r²SCAN+rVV10 predicts that CF2 on α-cristobalite SiO2 (101) with 4.9 OCH3 per square nanometre (coverage 0.61 × 10¹⁴ cm⁻², molecular state) (remark: distant slab atoms move, so it may depend on the cell's size; at best metastable, as a reacted form is lower in r2SCAN+rVV10) has a minimum nonbonded C(ads)···O(surf) distance of 2.73 Å and a largest change in carbon-fluorine bond length on adsorption of 0.005 Å.